DD-PBE0 on HSE06 geometries gives Ga on Al's site next to La on Al's site in α-Al2O3 (space group R-3c) (charge +2, spin 1, about C1 symmetry, nucleus: O with 3 Al at 1.87 to 1.99 Å, with the most spin) an isotropic ¹⁷O HFCC of -28.8 MHz, a ¹⁷O anisotropic HFCC A_aniso (A∥ = A_iso + 2A_aniso) of -53.1 MHz, a ¹⁷O quadrupolar coupling constant CQ of -10.9 MHz and a N↑ − N↓ in the atom's Voronoi cell of 0.654 electrons.
r2SCAN on HSE06 geometries gives a pair made of an oxygen-site vacancy and a magnesium dopant on a hafnium site in HfO₂ (space group Pca2₁, no. 29) (charge +1, spin 1/2, on the O site with 3 Hf at a mean 2.10 Å, about C1 symmetry, nucleus: O with 3 Hf at 2.04 to 2.23 Å, 2.56 Å from the atom with the most spin) (remark: this charge is never the stable one; the electron may be partly the host's own; in a test radical the isotropic part was over 25% off the all-electron value) an isotropic ¹⁷O HFCC of -19.7 MHz and a ¹⁷O anisotropic HFCC A_aniso (A∥ = A_iso + 2A_aniso) of -17.8 MHz.